rVV10 gives ordered GeS$_{0.5}$Se$_{1.5}$ (P$\bar{3}$m1, no. 164) (remark: without LO-TO splitting) a top optical phonon of 287 cm-1.
PET-OMat-S+D3(BJ) (machine-learned potential) predicts that rutile SnO2 (P42/mnm) (+1.5% biaxial strain in the (100) plane) has an energy relative to the unstrained cell of 3.975 meV/atom and a mean in-plane stress, positive in tension of 3.581 GPa.
r²SCAN gives Mg2La2Ag3AuAl2 (C2) a lattice constant a of 6.134 Å, a lattice constant b of 11.91 Å, a lattice constant c of 6.151 Å, a density of 6.659 g/cm³, a mean distance to the nearest neighbour of 2.813 Å and a β of the conventional cell of 90.46 °.
GGA-PBEsol predicts that Y2O2Te (I4/mmm) (-1.6% biaxial strain in the (110) plane) has a lowest optical phonon at the zone centre (negative if imaginary) of 73.58 cm⁻¹, a mean lattice thermal conductivity at 300 K of 6.837 W/(m K), a lattice thermal conductivity across the c axis at 300 K of 8.567 W/(m K) and a mean lattice thermal conductivity at 300 K with a single isotope of each element of 6.920 W/(m K).
GGA-PBEsol predicts that In$_5$Al$_2$As$_5$P$_2$ (R3m, no. 160) has a theoretical band gap of 0.26 eV.
MACE-MPA-0+D3(BJ) (machine-learned potential) gives GaCl2I (P-1) (at 2 GPa) a lowest optical phonon at the zone centre (negative if imaginary) of 41.48 cm⁻¹.
r²SCAN gives Rb$_4$HCl$_2$Br (P2/m, no. 10) (remark: without LO-TO splitting) a top optical phonon of 446 cm-1.
HSE gives Au$_5$Pt$_3$ (P4/mmm, no. 123) a density of states within about 0.2 eV of the Fermi level of 0.344 states/eV per atom.